Computed values

ZrPtSe₄, two-dimensional crystal | DFT (PBE) | mean distance to the nearest neighbour: 2.574 Å | height between the outermost atoms: 3.341 Å | lattice constant a: 6.497 Å | lattice constant b: 7.215 Å | mean distance from the Zr site to its 6 nearest neighbours: 2.692 Å